| Compound | Space group | System | Functional | Remark | Result |
|---|---|---|---|---|---|
| θ-Al2O3 | C2/m | silicon–vacancy complex (Si_Al–V_O), charge 0, spin 1/2, on the Al site with 4 O at a mean 1.77 Å and the O site with 3 Al at a mean 1.79 Å, about C1 symmetry, nucleus: O with 1 Si at 1.70 Å and 2 Al at 1.88 to 1.94 Å, 4.27 Å from the atom with the most spin | HSE06 | the sign means little, as η is near 1 | quadrupole coupling eQVzz/h of ¹⁷O -3.30 MHz; field-gradient asymmetry η 0.96 |
| Ta(110) clean surface | - | reaction NMe2* + H* → HNMe2 (ligand's removal by adsorbed hydrogen; following HNMe2 → NMe2* + H*), surface cell area 1.23 nm² | transition-state theory on rev-vdW-DF2//r2SCAN+rVV10 | not checked against measurements; the products lie above the transition state | log10 of the rate constant of crossing the barrier in s⁻¹ (100 °C) -9.9; log10 of the rate constant of crossing the barrier in s⁻¹ (200 °C) -4.8; log10 of the rate constant of crossing the barrier in s⁻¹ (300 °C) -1.5; log10 of the rate constant of crossing the barrier in s⁻¹ (400 °C) 0.8 |
| reaction Ru(C2H5)Cp(CO)2* → RuCp(CO)2* + C2H5* on Ru(0001) precovered with 10.1 O per nm² | - | 1.59 nm² surface supercell | harmonic transition-state theory on rev-vdW-DF2 | this method missed its lab check on clean surfaces' barriers; may be too fast, as any rise to the separated fragments isn't counted | log10 of the forward rate constant in s⁻¹ (200 °C) 4.5; log10 of the forward rate constant in s⁻¹ (300 °C) 6.2; log10 of the forward rate constant in s⁻¹ (400 °C) 7.4 |
| HfZrO4 (hafnium zirconium oxide) | Pc | gold substituting for hafnium (Au_Hf), N↑ − N↓ equivalent to 0 μB at q = +1 and 1 μB at q = 0 | DD-r2SCAN | such values missed their lab check | relaxation energy (charge +1, from the geometry of charge 0) 1.43 eV; Huang Rhys factor (charge +1, from the geometry of charge 0) 38; effective phonon energy (charge +1, along the +1/0 configuration coordinate) 33 meV; relaxation energy (charge 0, from the geometry of charge +1) 1.74 eV; Huang Rhys factor (charge 0, from the geometry of charge +1) 61; effective phonon energy (charge 0, along the +1/0 configuration coordinate) 25 meV |
| solid Hf2(C6H15NSi)2(NMe2)4 (C6H15NSi has SMILES CC[Si]([N-2])(CC)CC) | - | hypothetical molecular crystal isostructural with its titanium counterpart, space group P21/c, 2 formula units per primitive cell | rev-vdW-DF2 | this method missed its lab check on differences between like compounds; melting and decomposition are ignored; this method overstates metal-organics' vapor pressures, on average over tenfold; this functional's sublimation energies depend on the pseudopotentials | log10 of the vapor pressure in Pa (25 °C) -6.5; log10 of the vapor pressure in Pa (125 °C) 0.2; log10 of the vapor pressure in Pa (175 °C) 2.4; log10 of the vapor pressure in Pa (225 °C) 4.2; sublimation temperature at a vapor pressure of 1 Torr 441 K |
| a single Fe adatom at a B step (with a triangular microfacet) of Ag(111) | - | - | PBEsol | the same calculation in r2SCAN+rVV10 missed its lab check on barriers | hopping barrier on the upper terrace 0.066 eV; hopping barrier along the step's foot 0.406 eV; barrier for descending the step by a hop, from its upper edge 0.570 eV; Ehrlich-Schwoebel barrier by a hop (descent saddle less terrace saddle) 0.517 eV; barrier for descending the step by exchange, from its upper edge 0.082 eV; Ehrlich-Schwoebel barrier by exchange (descent saddle less terrace saddle) 0.028 eV |
| O vacancy with added Cl near the interface of nitrided SiO2 on the polar faces of 4H-SiC | - | 0.9 Å into the amorphous SiO2 from interface 1, the Si face, (0001), of 4H-SiC against nitrided SiO2 | HSE06 | one site in one model; this method missed its lab check | isotropic Si-29 hyperfine coupling of the atom with the most spin (charge state 0) -1079.9 MHz |
| near-interface O_i at the GaN(0001)/Al2O3 interface | - | 2.2 Å into the GaN from interface 1, the Ga face, (0001), of GaN against Al2O3, bonded to 4 Ga at charge +2, bonded to 3 Ga at charge -2 | HSE06 | one site in one model; not converged with the cell's size; this method missed its lab check | effective correlation energy U (charge -1) -1.46 eV |